CrC (Fm-3m) by hybrid DFT (HSE06) -> electronic density of states near the Fermi level (within about 0.4 eV) 0.209 states/eV per atom, spin polarization P close to the Fermi level 78.40 %, frequency of the highest optical mode at Γ in the computed cell 560.9 cm^-1, maximum local spin moment 2.312 μB
MoV3S5Se3 (P3m1), on the lattice of W3MoS5Se3 by rVV10 -> electronic density of states near the Fermi level (within about 0.4 eV) 0.335 states/eV per atom, spin polarization P close to the Fermi level -34.53 %, maximum local spin moment 0.818 μB
VTi5C6 (P-3m1) by r2SCAN+rVV10 -> electronic density of states near the Fermi level (within about 0.4 eV) 0.217 states/eV per atom
CrIr (P4/mmm) by WC -> electronic density of states near the Fermi level (within about 0.4 eV) 1.084 states/eV per atom
Zr2Si (I4/mcm) by SCAN -> electronic density of states near the Fermi level (within about 0.4 eV) 0.518 states/eV per atom
ZnPdMgBa (Cm) by DFT (r2SCAN) -> electronic density of states near the Fermi level (within about 0.4 eV) 0.528 states/eV per atom
Al3CuNi2 (P2/m) by DFT-LDA -> electronic density of states near the Fermi level (within about 0.4 eV) 0.304 states/eV per atom
GaAlAg2Sc2 (Amm2) by DFT (PBEsol) -> electronic density of states near the Fermi level (within about 0.4 eV) 0.661 states/eV per atom, frequency of the highest optical mode at Γ in the computed cell 311.2 cm^-1
GaInPt10 (C2/m) by OFR2 -> electronic density of states near the Fermi level (within about 0.4 eV) 0.817 states/eV per atom, formation energy referenced to the Cmmm phases of Pt5In and Pt5Ga 7.368 meV per atom
In6CuCo2Pd3 (R-3) by DFT (r2SCAN) -> electronic density of states near the Fermi level (within about 0.4 eV) 0.554 states/eV per atom
Al3RhNiNb (I4/mmm) by hybrid DFT (HSE06) -> electronic density of states near the Fermi level (within about 0.4 eV) 0.411 states/eV per atom, frequency of the highest optical mode at Γ in the computed cell 358.9 cm^-1, formation energy referenced to the P4/mmm phases of NbNi2Al3 and NbRh2Al3 42.59 meV per atom
Sr2MgAl3 (Cm) by BEEF-vdW -> electronic density of states near the Fermi level (within about 0.4 eV) 0.477 states/eV per atom
InAg4Au (P2/m) by DFT (r2SCAN) -> electronic density of states near the Fermi level (within about 0.4 eV) 0.297 states/eV per atom
TiZr3Te8 (R-3m) by DFT-LDA (remark: doubtful) -> electronic density of states near the Fermi level (within about 0.4 eV) 0.387 states/eV per atom
AgCu2SbTe4 (C2/m) by DFT (r2SCAN) -> electronic density of states near the Fermi level (within about 0.4 eV) 0.381 states/eV per atom, frequency of the highest optical mode at Γ in the computed cell 207.7 cm^-1
Ba2Br5 (Ibam), -2.25% biaxial strain in the (001) plane, other dimensions held by DFT (PBEsol) -> electronic density of states near the Fermi level (within about 0.4 eV) 0.208 states/eV per atom, strain energy 6.947 meV per atom, ⟨σ_∥⟩ (tension positive) -1.687 GPa
Rh2OsTa (C2/m) by DFT (r2SCAN) -> electronic density of states near the Fermi level (within about 0.4 eV) 0.652 states/eV per atom
D022 Al3Ta by hybrid DFT (HSE06) -> electronic density of states near the Fermi level (within about 0.4 eV) 0.118 states/eV per atom, frequency of the highest optical mode at Γ in the computed cell 365.0 cm^-1
Fe2CoNiPd4P4 (I-42m), +2.25% shear strain between [100] and [001] by LAK -> electronic density of states near the Fermi level (within about 0.4 eV) 0.358 states/eV per atom
Pt9Ti2Hf (P-3m1) by r2SCAN+SOC -> electronic density of states near the Fermi level (within about 0.4 eV) 0.540 states/eV per atom, formation energy referenced to the Pm-3m phases of TiPt3 and HfPt3 7.956 meV per atom
VS2 (R-3m) by rVV10 -> electronic density of states near the Fermi level (within about 0.4 eV) 0.619 states/eV per atom, spin polarization P close to the Fermi level 5.70 %, frequency of the highest optical mode at Γ in the computed cell 403.2 cm^-1, maximum local spin moment 0.517 μB
Al2ZnTi3 (P4/mmm) by DFT (PBEsol) -> electronic density of states near the Fermi level (within about 0.4 eV) 0.910 states/eV per atom
La2Ag6AlGa3 (P-6m2) by vdW-DF-cx -> electronic density of states near the Fermi level (within about 0.4 eV) 0.594 states/eV per atom
AlGa2NAs2 (Cm) by DFT (PBEsol) -> electronic density of states near the Fermi level (within about 0.4 eV) 0.048 states/eV per atom
AlWO4 (Cmmm) by DFT (r2SCAN) (remark: doubtful) -> electronic density of states near the Fermi level (within about 0.4 eV) 0.135 states/eV per atom
Mo3SnS6Te2 (P3m1) by rev-vdW-DF2 -> electronic density of states near the Fermi level (within about 0.4 eV) 0.148 states/eV per atom
SnNi2Ge3 (Pn-3m) by DFT (PBEsol) (remark: doubtful) -> electronic density of states near the Fermi level (within about 0.4 eV) 0.368 states/eV per atom
ZrPtZn (P-62m) by BLYP -> electronic density of states near the Fermi level (within about 0.4 eV) 0.655 states/eV per atom
Ni2MgP2 (Fmmm) by hybrid DFT (HSE06) -> electronic density of states near the Fermi level (within about 0.4 eV) 0.299 states/eV per atom
RhRu (P4/mmm) by DFT (PBEsol) -> electronic density of states near the Fermi level (within about 0.4 eV) 1.084 states/eV per atom, Hill shear modulus 202.7 GPa, aggregate Young's modulus Y (VRH) 502.7 GPa, frequency of the highest optical mode at Γ in the computed cell 212.6 cm^-1, Hill-averaged Poisson ratio 0.240, longitudinal wave velocity of the polycrystalline aggregate 6.851 km/s
Mo4GeSi7 (Pmm2) by HISS -> electronic density of states near the Fermi level (within about 0.4 eV) 0.052 states/eV per atom
Y3AgZn2 (P4/mmm) by DFT (r2SCAN) -> electronic density of states near the Fermi level (within about 0.4 eV) 0.744 states/eV per atom